Calculated properties

crystal  space group  case  method  remark  result
cubic LiCaIrH$_6$  F$\bar{4}$3m  -  PBEsol  -  static permittivity 11.3
tetragonal La$_3$Ga$_2$  I4/mmm  +3% biaxial (001) strain at constant perpendicular cell length  PBEsol  -  lowest optical phonon at the zone centre (negative if imaginary) 43.20 cm⁻¹
orthorhombic V$_5$Ru  Cmmm  -  HISS+SOC  -  computed band gap 0.00 eV
CrAl3Ga  R-3m  -  PBEsol  doubtful: the cell and its end members may not have kept one structure  energy of mixing from CrGa4 and CrAl4 in the Im-3m structure -7.751 meV/atom